| crystal | case | method | remark | average W nearest-neighbor distance [Å] | d_min(W–NN) [Å] | largest distance from W to a nearest neighbor [Å] | displacement Δr of W relative to the host lattice site [Å] | total moment μ_tot per dopant [Bohr magnetons] | mean nearest-neighbour distance at the substitution site in the pristine host [Å] |
|---|---|---|---|---|---|---|---|---|---|
| rutile GeO₂ (P42/mnm) containing 2.2×10²¹ cm⁻³ substitutional W on Ge sites (6.25% site fraction) | periodic array of neutral dopants, at the undoped r2SCAN lattice, site symmetry mmm | r2SCAN meta-GGA | not checked against measurements; another form is close in energy, and other methods may prefer it | 1.982 | 1.967 | 1.989 | 0.00 | 1.93 | 1.888 |
| α-Ga₂O₃:W (R-3c) with W_Ga on 6.25% of Ga sites, 2.6×10²¹ cm⁻³ | periodic array of neutral dopants, at the undoped r2SCAN lattice, site symmetry 3 | r2SCAN meta-GGA | not checked against measurements | 2.087 | 2.063 | 2.112 | 0.05 | 3 | 1.999 |